{"compound": "wurtzite GaN", "space_group": "P63mc", "system": "Au on Ga's site, charge -1, spin 1/2, about C3v symmetry, nucleus: Ga with 4 N at 1.95 to 1.96 Å, 5.15 Å from the atom with the most spin", "method": "hybrid DFT (HSE06)", "remark": "the isotropic part lacks core polarization", "A_iso(⁶⁹Ga) [MHz]": 20.0, "Ga-69 dipolar hyperfine constant A_dip (A∥ = A_iso + 2A_dip) [MHz]": 1.69}
{"compound": "Al_Mo at the coincidence interface of tetragonal MoSi₂(110) with 3C-SiC(111) terminated by Si", "system": "one solute per 0.71 nm² of interface, lattice-matched at 4:9 surface cells with a 0.1° twist, mismatch strain of -2% and -2.3% taken up by SiC", "method": "RPBE", "remark": "the same calculation in r2SCAN missed its lab check; an idealized interface, with no sites tried inside the SiC", "effect of solute on work of separation, per solute atom, Rice-Wang (positive = cohesion-enhancing, negative = embrittling), MoSi₂-side fracture surface carrying the solute [eV]": -0.81}
{"compound": "bond-breaking step CH₃CH(CH₃)OH* → CH₃C(CH₃)OH* + H* on chlorine-precovered rhodium (111), 6.0 Cl nm⁻²", "system": "lateral cell area: 1.01 nm²", "method": "RPBE//rev-vdW-DF2", "remark": "the barrier may be too high, as the path starts above the reactants' lowest state; the barrier may be too low, as DFT didn't follow the whole path; the reactant is unbound in this method, so this means little", "transition-state energy relative to the adsorbed reactant [eV]": 1.15}
{"compound": "IrF on the Si-terminated IrSi(011) surface (axes b < a < c) with a precoverage of 10.2 F per nm²", "system": "lateral cell area: 1.57 nm²", "method": "optB88-vdW//rev-vdW-DF2", "remark": "the same calculation in rev-vdW-DF2 missed its lab check on clean surfaces; the surface itself rearranges; the layer rearranges into a lower form than its reference; the search may have missed a lower arrangement of the layer; may include a further rebuilding of the surface", "formation energy (reference species: Ir(s), HF(g), H₂(g)) [eV]": 2.30, "adsorption energy difference from the bare surface (positive if weaker) [eV]": 1.84}